In₄Mg₃Te₉ (C2)
functional: HSE06
calculated band gap: 1.82 eV

LaNbV2Se5 (P1)
functional: r²SCAN+rVV10
largest atomic moment: 2.31 μB
magnetisation: 0.00 T
size of the spin polarisation at Fermi level: 18 %
lead of parallel spins over the best other order: -255 meV per magnetic atom

Cr₈O₁₆Rb (P4/n)
functional: r²SCAN
shear modulus: 64 GPa
Young's modulus: 168 GPa

ScSn3Bi5 (P1)
functional: r²SCAN+rVV10
energy of formation: -0.13 eV per atom

AsCuF₅ (Cc)
functional: r²SCAN+rVV10
volume: 13.2 Å³ per atom

O₂SiZn (Ima2)
functional: r²SCAN
net moment: 0.00 μB per atom

CaCo₂Cu₃Ge₂O₁₂ (Pn3̄)
functional: r²SCAN
volume: 9.2 Å³ per atom

Cu₄O₅Pt (Cccm)
functional: r²SCAN+U+rVV10
density: 7.94 g/cm³
energy above competing phases: 2 meV/atom